[evGW0 from r²SCAN] triclinic LaYScAlO6 [No. 2]: smallest direct gap from eigenvalue self-consistent GW0 = 8.16 eV
[evGW0 from r²SCAN] Sr3Sc2O6 [I4/mmm]: smallest direct gap from eigenvalue self-consistent GW0 = 4.95 eV